First-principles data

RhLa2Si3 (Fmmm) / r²SCAN / dNN(Si–Si) 2.39 Å / minimum rhodium–silicon bond distance d_min 2.40 Å / minimum lanthanum–rhodium bond distance d_min 3.23 Å / minimum lanthanum–silicon bond distance d_min 3.24 Å
BaZnGa2Al (I-4m2) / r²SCAN / average volume per atom 22.1 A^3/atom